First-principles data

r2SCAN+rVV10 run on free-standing (211) slab of antipolar orthorhombic (Pbca) ZrO2 with 5 cation layers, indexed on a 10.1 × 5.3 × 5.1 Å cell, at -3% biaxial strain, bare (remark: not checked against measurements) finished: surface energy (mean of both faces, relative to the equally strained crystal) = 1.3 J/m2, energy relative to the bulk monoclinic (P21/c) phase without strain = 454.9 meV per cation, energy of the equally strained crystal that it was cut from relative to the bulk monoclinic (P21/c) phase without strain = 104.2 meV per cation, magnitude of the difference between its faces' vacuum levels = 0.00 eV
PBEsol on r2SCAN+rVV10 geometries run on a free-standing (210) film of 4 cation layers cut from brookite (Pbca) TiO2, indexed on a 9.2 × 5.4 × 5.1 Å cell, with 7 H2O taken up on each face per 73 Å² cell (remark: the same calculation in r2SCAN+rVV10 missed its lab check) finished: surface energy (mean of both faces, relative to the crystal and free H2O at 0 K) = -0.7 J/m2, energy change from the bare film (per H2O taken up, negative if favorable) = -0.957 eV
PBEsol on r2SCAN+rVV10 geometries run on unsupported 10-cation-layer slab model of the rutile (P42/mnm) GeO2 (001) surface, 2×2 cell, with 8 H2O taken up on each face per 78 Å² cell (remark: the same calculation in r2SCAN+rVV10 missed its lab check) finished: surface energy (mean of both faces, relative to the crystal and free H2O at 0 K) = -0.6 J/m2, energy change from the bare film (per H2O taken up, negative if favorable) = -1.644 eV
r2SCAN on r2SCAN+rVV10 geometries run on isolated slab with 5 metal-atom layers built from bulk non-polar Pbcn HfO2 in the (111) orientation, indexed on a 4.9 × 5.7 × 5.2 Å cell, at +3% biaxial strain, bare (remark: not checked against measurements; it may have no barrier to the lower form; only metastable) finished: surface energy (mean of both faces, relative to the equally strained crystal) = 1.5 J/m2, energy relative to the bulk monoclinic (P21/c) phase without strain = 616.8 meV per cation, magnitude of the difference between its faces' vacuum levels = 0.00 eV
r2SCAN+rVV10 run on isolated slab with 4 metal-atom layers built from bulk non-polar Pbcn Hf0.5Zr0.5O2 in the (110) orientation, indexed on a 5.0 × 5.7 × 5.2 Å cell, Hf and Zr in alternate planes, with 2 H2O taken up on each face per 39 Å² cell (remark: this method missed its lab check) finished: surface energy (mean of both faces, relative to the crystal and free H2O at 0 K) = 0.1 J/m2, energy change from the bare film (per H2O taken up, negative if favorable) = -2.044 eV
r2SCAN+rVV10 run on unsupported slab model of β-Ga2O3(001) built from 6 cation layers of the C2/m crystal, indexed on a 12.2 × 3.0 × 5.8 Å cell, 2×1 cell, with 2 × (O replaced by NH) on each face per 37 Å² cell (remark: not checked against measurements) finished: surface energy (mean of both faces, relative to the crystal and free NH3 and H2O at 0 K) = 1.9 J/m2, energy relative to the bulk β (C2/m) phase and free NH3 and H2O at 0 K = 369.2 meV per cation, energy change from the bare film (per O replaced by NH, taking up NH3 and giving off H2O, negative if favorable) = 0.041 eV
LDA on rescaled PBEsol geometries run on cubic Ni [Fm-3m], (465) surface, unreconstructed, vicinal to (111) (remark: not checked against measurements) finished: surface energy = 2.7 J/m2; vs measured: Ni (Fm-3m): mean surface energy = 1.9 J/m² (at high temperature, weighted wire creep)
PBEsol run on CoSi2, (597) surface, fluorite structure, unreconstructed, terrace ending in a whole Si-Co-Si layer, vicinal to (111), second lowest-energy edge termination in PBEsol at midway chemical potentials, whose least coordinated atom is Si with 5 neighbours, stoichiometric (remark: not checked against measurements) finished: surface energy = 2.0 J/m2
one-shot HSE06 on r2SCAN+rVV10 orbitals and geometries run on a free-standing (100) film of 6 cation layers cut from cubic (fluorite, Fm-3m) CeO2, at +2% biaxial strain, bare (remark: not checked against measurements) finished: surface energy (mean of both faces, relative to the equally strained crystal) = 1.5 J/m2, energy relative to the bulk cubic (fluorite, Fm-3m) phase without strain = 531.5 meV per cation, energy of the equally strained crystal that it was cut from relative to the bulk cubic (fluorite, Fm-3m) phase without strain = 67.5 meV per cation